| crystal | symmetry | functional | first-neighbor distance r(H–O) [Å] | first-neighbor distance r(B–F) [Å] | first-neighbor distance r(Li–F) [Å] |
|---|---|---|---|---|---|
| LiBF4·H2O | Pnna | DFT-r2SCAN | 0.97 | 1.40 | 2.00 |